Calculated properties

isolated system of one neutral selenium atom and one neutral bromine atom, lowest electronic state found, relative to the separate atoms
functional: scalar-relativistic r²SCAN
remark: not checked against measurements
interaction energy at a separation of 2.2 Å: -2.575 eV

SiMe3(NMe2) adsorbed on bare β-Ga2O3(010), coverage 0.73 per nm², intact
functional: r²SCAN+rVV10
remark: the surface is metastable, as it has a lower form
minimum N-Ga distance between adsorbate N and surface Ga: 2.06 Å
largest change in Si-N bond length on adsorption: 0.121 Å
largest change in C-N bond length on adsorption: 0.043 Å
largest change in Si-C bond length on adsorption: -0.015 Å

amorphous In-Zn-O with In:Zn = 2:1, O atom (bonded to 4 In; 3.26 Å from the defect) at an O vacancy holding two H (charge +2; as one H on metal and a hydroxyl; the missing O was bonded to 4 In; nearest metals In at 2.1 Å, In at 2.2 Å, In at 2.7 Å, In at 3.1 Å and In at 3.5 Å)
functional: LAK on r²SCAN geometries
remark: such values missed their lab check; a learned potential made the glass
¹⁷O quadrupole coupling C_Q (eQV_zz/h): 1.22 MHz

lone Cu adatom on the Pb-alloyed Mo(110) surface, with Pb in 25% of top-layer sites
functional: DFT-PBEsol
remark: the same calculation in r2SCAN+rVV10 missed its lab check on metal adatoms; the added element's arrangement is assumed
E$_{ad}$, free-atom reference (negative for exothermic adsorption): -3.446 eV

Ni(CO)(N$_{2}$)⁻ + CO channel of dissociative attachment to Ni(CO)$_{2}$(N$_{2}$) in the gas phase
functional: B2GP-PLYP-D3(BJ)//ωB97X-D3(BJ)
remark: not checked against measurements; the double hybrid and the other functionals disagree; spin-contaminated
thermochemical threshold at 0 K: 3.24 eV

Ge:ZrO$_{2}$ in the antipolar Pbca phase, 6.25 cation% Ge, clamped to the polar phase's (111) plane at +3% biaxial strain, in its own lowest orientation, one quasi-random Zr30Ge2O64 cell
functional: r²SCAN+rVV10
remark: not checked against measurements
shortest edge length of the pseudo-cubic unit cell: 5.095 Å
pseudocubic lattice parameter b$_{pc}$, with a$_{pc}$ ≤ b$_{pc}$ ≤ c$_{pc}$: 5.191 Å
largest pseudocubic lattice parameter: 5.269 Å

gaseous SiF2(OiPr), name: difluoro(isopropoxo)silicon
functional: ωB97X-D3(BJ)
vibrational zero-point energy: 2.869 eV

IGZO (InGaZnO$_{4}$) (space group #10), nearest-neighbor Zn$_\text{Ga}$–V$_\text{O}$ pair, Ga and Zn ordered in rows, charge +1, on the O site with 2 Ga at 1.88 to 2.15 Å and 2 Zn at 1.97 Å
functional: DFT-r2SCAN
remark: such values missed their lab check, which had only other elements
Zn 2p binding energy shift relative to defect-free bulk in the initial-state approximation (single atom 1.1 Å from the defect centre): 1.00 eV
Ga 2p binding energy shift relative to defect-free bulk in the initial-state approximation (single atom 2.7 Å from the defect centre): 0.66 eV
average change in zinc 2p binding energy from its perfect-crystal value for 2 atoms 2.9 Å from the defect center (initial-state approximation): 1.35 eV
Zn 2p binding energy shift relative to defect-free bulk in the initial-state approximation (single atom 3.3 Å from the defect centre): 0.27 eV
Zn 2p binding energy shift relative to defect-free bulk in the initial-state approximation (single atom 3.4 Å from the defect centre): 0.28 eV
average change in zinc 2p binding energy from its perfect-crystal value for 2 atoms 4.1 Å from the defect center (initial-state approximation): 0.12 eV